Formula  Space group  Functional  Modulus of rigidity (G) [GPa]  Modulus of elasticity in tension [GPa]
CaZnGeO<sub>4</sub>  Pnma  DFT-r2SCAN  45  119
ScGe<sub>2</sub>Te<sub>2</sub>  R-3m  DFT-PBEsol  18  45
titanium ruthenium platinum telluride (Ti<sub>2</sub>Ru<sub>2</sub>PtTe)  I4/mmm  DFT-r2SCAN  25  64
GeTa<sub>4</sub>Te<sub>4</sub>  Pbam  r2SCAN+rVV10  20  49
scandium aluminum telluride (Sc<sub>2</sub>Al<sub>2</sub>Te<sub>5</sub>)  P6<sub>3</sub>/mmc  r2SCAN+D4  16  40
cesium rubidium lutetium hydride (Cs<sub>2</sub>RbLuH<sub>6</sub>)  I4/m  DFT-r2SCAN  10  26
zirconium dibromide  P-1  r2SCAN+rVV10  20  48
LiAlSiTeSe3  P1  r2SCAN+rVV10  18  45